formula, case, method, remark, ¹⁷O quadrupolar coupling constant C_Q [MHz], asymmetry parameter of the nuclear quadrupole interaction
amorphous InGaZnO4, "O atom (bonded to 2 In and 1 Zn; 3.52 Å from the defect) at an O vacancy holding one H (charge -1; as H on metal; the missing O was bonded to 3 In and 1 Zn; nearest metals Zn at 1.5 Å, Zn at 1.7 Å, Zn at 1.8 Å, Zn at 2.4 Å and Zn at 3.2 Å)", DFT-r2SCAN, "such values missed their lab check; a learned potential made the glass; metals trap two of the electrons, and in HSE06 such forms are almost never as stable as charge +1; includes a lasting rearrangement of the glass", 4.72, 0.62